Calculated properties

Within DFT-r2SCAN, Ca5Bi (space group Cmmm) is found to have a bulk modulus K of 23 GPa. Within DFT-r2SCAN, AuY2Si3 (space group Fmmm) is found to have a bulk modulus K of 109 GPa. TaO(PO4) (space group Pnma) was studied in DFT-r2SCAN, where its bulk modulus K equals 162 GPa. Within r2SCAN+rVV10, BiLa4Se3 (space group I4/mmm) is found to have a bulk modulus K of 68 GPa. PdZr2Sc (space group I4/mmm) was studied in DFT-r2SCAN, where its bulk modulus K equals 100 GPa. CuNiSrSi (space group P63mc) was studied in DFT-r2SCAN, where its bulk modulus K equals 79 GPa. ZnRh6Ti5 (space group Immm) was studied in DFT-r2SCAN, where its bulk modulus K equals 201 GPa. Within DFT-r2SCAN, Tm2Cr2C3 (space group C2/m) is found to have a bulk modulus K of 163 GPa. Within DFT-r2SCAN, Al2V3C (space group P4132) is found to have a bulk modulus K of 200 GPa. Within DFT-r2SCAN, Cu2Mg2Sr3P4 (space group P-3m1) is found to have a bulk modulus K of 65 GPa. Co6LaSi4 (space group P-6m2) was studied in DFT-r2SCAN, where its bulk modulus K equals 171 GPa. V3RhS6 (space group P-1) was studied in DFT-r2SCAN, where its bulk modulus K equals 81 GPa. Sn2In2S3 (space group C2/c) was studied in r2SCAN+rVV10, where its bulk modulus K equals 28 GPa. Ga3Nb4Ta (space group I4/mcm) was studied in DFT-r2SCAN, where its bulk modulus K equals 179 GPa. Within r2SCAN+rVV10, ErW(CN)8·4H2O (space group P4/nmm) is found to have a bulk modulus K of 38 GPa. Within DFT-r2SCAN, ZnRhMg (space group Amm2) is found to have a bulk modulus K of 122 GPa.